Computed values

[DFT-PBEsol] AsFe₅Si [P4/mmm], -2% isotropic strain within the (001) plane: strain perpendicular to the (001) plane = 3.958 %
[DFT (r2SCAN)] InO [I4/mmm], +2% isotropic strain within the (001) plane: strain perpendicular to the (001) plane = -1.374 %
[DFT (r2SCAN)] La₂MgO₆Si [I4/m], +2.4% isotropic strain within the (001) plane: strain perpendicular to the (001) plane = -1.552 %
[DFT (r2SCAN)] Al₂WZn [I-4m2], -1% isotropic strain within the (001) plane: strain perpendicular to the (001) plane = 0.470 %